DFT results

Task: estimate the RPBE on rescaled r2SCAN geometries result for the Si_Cu–P_Cu defect pair in Cu [Fm-3m] (108-site supercell, 2.89 Å apart, on lattice sites 2.53 Å apart, sharing 4 host neighbours) (remark: the same calculation in r2SCAN missed its lab check on indium's pairs in Cu and Ag).
Answer: binding energy E_b (positive values indicate an attractive interaction) -0.117 eV